Within PBEsol, the neutral point defect V_La in La2Au3GaAl4 [P-4m2, No. 115] (30-atom cell) is found to have a density of states within about 0.4 eV of the Fermi energy of 0.470 states/eV per atom.